Within DFT-HSE06, Cu<sub>5</sub>Ni (P4/mmm, #123) is found to have a D(E) averaged from about 0.2 eV below to about 0.2 eV above E<sub>F</sub> of 0.299 states/eV per atom.

Ti4GaGe (P4/mmm) (on the lattice of V4GaGe) was studied in DFT (LDA), where its D(E) averaged from about 0.2 eV below to about 0.2 eV above E<sub>F</sub> equals 0.787 states/eV per atom.

Co<sub>2</sub>Sn<sub>2</sub>Ge (P-3m1, #164) was studied in DFT-PBEsol, where its D(E) averaged from about 0.2 eV below to about 0.2 eV above E<sub>F</sub> equals 0.596 states/eV per atom.

Sr<sub>2</sub>Bi<sub>3</sub> (Immm, #71) was studied in DFT-PBEsol, where its D(E) averaged from about 0.2 eV below to about 0.2 eV above E<sub>F</sub> equals 0.449 states/eV per atom, its isotropic shear modulus μ (Hill approximation) equals 18.44 GPa, its Young's modulus (Voigt–Reuss–Hill average) equals 47.68 GPa, its Hill-averaged Poisson ratio equals 0.293, its aggregate compressional wave velocity V<sub>P</sub> equals 2.851 km s⁻¹ and its shear sound speed (polycrystalline) equals 1.543 km s⁻¹.

VRu<sub>5</sub> (Cmmm, #65) was studied in DFT-PBEsol, where its D(E) averaged from about 0.2 eV below to about 0.2 eV above E<sub>F</sub> equals 1.085 states/eV per atom, its isotropic shear modulus μ (Hill approximation) equals 159.5 GPa, its Young's modulus (Voigt–Reuss–Hill average) equals 409.3 GPa, its Hill-averaged Poisson ratio equals 0.283, its aggregate compressional wave velocity V<sub>P</sub> equals 6.756 km s⁻¹ and its shear sound speed (polycrystalline) equals 3.716 km s⁻¹.

YAu<sub>2</sub>Ga<sub>3</sub> (P6/mmm, #191) was studied in optB88-vdW, where its D(E) averaged from about 0.2 eV below to about 0.2 eV above E<sub>F</sub> equals 0.307 states/eV per atom.

IrCu<sub>2</sub>Al (I4/mmm, #139) was studied in DFT (LDA), where its D(E) averaged from about 0.2 eV below to about 0.2 eV above E<sub>F</sub> equals 0.490 states/eV per atom and its average band velocity magnitude at E<sub>F</sub> equals 5.366 10⁵ m/s.

VAl<sub>2</sub>W<sub>3</sub> (P4/mmm, #123) was studied in DFT-PBEsol, where its D(E) averaged from about 0.2 eV below to about 0.2 eV above E<sub>F</sub> equals 0.716 states/eV per atom, its isotropic shear modulus μ (Hill approximation) equals 69.11 GPa, its Young's modulus (Voigt–Reuss–Hill average) equals 187.7 GPa, its elastic constant C<sub>11</sub> equals 250.6 GPa, its elastic constant C<sub>12</sub> equals 217.7 GPa and its elastic constant C<sub>13</sub> equals 170.5 GPa.

Within AM05, Ca<sub>3</sub>Ag<sub>2</sub>Ge (P4/mmm, #123) is found to have a D(E) averaged from about 0.2 eV below to about 0.2 eV above E<sub>F</sub> of 0.497 states/eV per atom.

Within WC, VAl<sub>2</sub> (Cmmm, #65) (cell parameters taken from TiAl<sub>2</sub>) is found to have a D(E) averaged from about 0.2 eV below to about 0.2 eV above E<sub>F</sub> of 0.827 states/eV per atom.

Al<sub>4</sub>BAs<sub>3</sub>Bi<sub>2</sub> (R3m, #160) was studied in DFT-PBEsol, where its D(E) averaged from about 0.2 eV below to about 0.2 eV above E<sub>F</sub> equals 0.100 states/eV per atom.

Ta<sub>2</sub>Rh<sub>2</sub>In (I4/mmm, #139) was studied in BEEF-vdW, where its D(E) averaged from about 0.2 eV below to about 0.2 eV above E<sub>F</sub> equals 0.725 states/eV per atom.